Crystal	Symmetry	Case	Functional	DOS near EF (about ±0.2 eV) [states/eV per atom]
In5CuNi2	Imm2	-	rev-vdW-DF2	0.475
hexagonal ZrO	P-62m	under 5 GPa pressure	HSE12s	0.019